crystal & functional & remark & result \\
\hline
single selenium atom on a pristine suspended single-layer 1H-WS$_{2}$ membrane & rev-vdW-DF2 on r2SCAN+rVV10 geometries & r2SCAN+rVV10 missed the one such barrier measured; bonds of the sheet break open; new bonds form within the sheet; the atom probably desorbs more easily than it passes; partly strain, at r2SCAN+rVV10's lattice constant & barrier to pass through the sheet from where it lands 7.15 eV \\
Ti on free-standing pristine 1L 1H-MoS$_{2}$ under +6% biaxial strain (tensile) & RPBE on r2SCAN+rVV10 geometries & not checked against measurements; may not be converged; a trap on the path costs more to leave; the highest hop lies on one face, not in the crossing & barrier to pass through the sheet from where it lands 0.05 eV \\
one H atom on free-standing monolayer 1H-MoS2 with O in place of one S of the upper face & HSE06-D3(BJ) on r2SCAN+rVV10 geometries & r2SCAN+rVV10 missed the one such barrier measured; the atom probably desorbs more easily than it passes; partly strain, at r2SCAN+rVV10's lattice constant & barrier to pass through the sheet from where it lands (from above) 1.67 eV; barrier to pass through the sheet from where it lands (from below) 0.97 eV \\
1H-MoSe$_{2}$ monolayer, free-standing, with one top-side Se point vacancy and one Nb atom & HSE06+rVV10 on r2SCAN+rVV10 geometries & not checked against measurements; from below, a trap on the path costs more to leave; the highest hop lies on one face, not in the crossing; assumes that the spin changes freely & barrier to pass through the sheet from where it lands (from above) 3.74 eV; barrier to pass through the sheet from where it lands (from below) 0.59 eV \\
1H-MoTe$_{2}$ monolayer, free-standing, with one top-side Te point vacancy and one Pb atom & r2SCAN+rVV10 & not checked against measurements; assumes that the spin changes freely & barrier to pass through the sheet from where it lands (from above) 4.32 eV; barrier to pass through the sheet from where it lands (from below) 1.97 eV \\
single In atom on unsupported pristine monolayer hexagonal BN at 6% equibiaxial tensile strain & HSE06+rVV10 on r2SCAN+rVV10 geometries & not checked against measurements & barrier to pass through the sheet from where it lands 6.37 eV \\
single Re atom on free-standing monolayer 1H-MoTe$_{2}$ with one Te of the top layer substituted by O & RPBE on r2SCAN+rVV10 geometries & not checked against measurements; leaving the opening costs more & barrier to pass through the sheet from where it lands (from above) 1.01 eV; barrier to pass through the sheet from where it lands (from below) 0.17 eV \\
one Hf atom on free-standing monolayer h-BN with a four-atom hole (one N and its three neighbours) whose 6 rim atoms are replaced by O & rev-vdW-DF2 on r2SCAN+rVV10 geometries & not checked against measurements; assumes that the spin changes freely & barrier to pass through the sheet from where it lands 0.41 eV \\
1T-ZrS$_{2}$ monolayer, free-standing, with adjacent upper-face and lower-face S vacancies at minimum separation and one Cs atom & HSE06+rVV10 on r2SCAN+rVV10 geometries & not checked against measurements; the empty opening is metastable & barrier to pass through the sheet from where it lands 2.50 eV \\
lone cadmium adatom on suspended monolayer 1H-MoSe$_{2}$ with one Mo and three of its coordinating Se atoms missing, cut from the upper surface & HSE06+rVV10 on r2SCAN+rVV10 geometries & not checked against measurements; leaving the opening costs more & barrier to pass through the sheet from where it lands (from above) 0.24 eV \\
one Y atom on free-standing monolayer 1T-TiS2 with one S vacancy in the upper face & RPBE on r2SCAN+rVV10 geometries & not checked against measurements & barrier to pass through the sheet from where it lands (from above) 1.73 eV; barrier to pass through the sheet from where it lands (from below) 1.86 eV \\
F/graphene (one F atom, pristine free-standing sheet) & r2SCAN+rVV10 & r2SCAN+rVV10 missed the one such barrier measured; bonds of the sheet break open; the atom probably desorbs more easily than it passes & barrier to pass through the sheet from where it lands 9.28 eV \\
lone zirconium atom on a free-standing one-layer h-BN membrane with a 21.8° pentagon/heptagon tilt grain boundary of the N-N bonded type & RPBE on r2SCAN+rVV10 geometries & not checked against measurements; a trap on the path costs more to leave; from below, a trap on the path costs more to leave; the highest hop lies on one face, not in the crossing; assumes that the spin changes freely & barrier to pass through the sheet from where it lands (from above) 0.56 eV; barrier to pass through the sheet from where it lands (from below) 0.65 eV \\
one Sc atom on free-standing monolayer 1H-WSe2 with O in place of one Se of the upper face & HSE06+rVV10 on r2SCAN+rVV10 geometries & not checked against measurements & barrier to pass through the sheet from where it lands (from above) 2.90 eV; barrier to pass through the sheet from where it lands (from below) 1.12 eV \\
one H atom on a free-standing trigonal prismatic (1H) WSe$_{2}$ monolayer with one top-plane Se atom removed & HSE06-D3(BJ) on r2SCAN+rVV10 geometries & r2SCAN+rVV10 missed the one such barrier measured; the highest hop lies on one face, not in the crossing; partly strain, at r2SCAN+rVV10's lattice constant & barrier to pass through the sheet from where it lands (from above) 2.53 eV; barrier to pass through the sheet from where it lands (from below) 0.39 eV; energy relative to the free atom (at the transition state for passing through) -0.16 eV; energy relative to ½ H2 (at the transition state for passing through) 2.10 eV \\
one C atom on free-standing graphene with a divacancy rebuilt as three pentagons and three heptagons & r2SCAN+rVV10 & r2SCAN+rVV10 missed the one such barrier measured; bonds of the sheet break open; may not be converged; only between two bound sites, not for getting free; leaving the opening costs more; changing places with one of the sheet's atoms may be far easier & barrier to pass through the sheet from where it lands 0.36 eV \\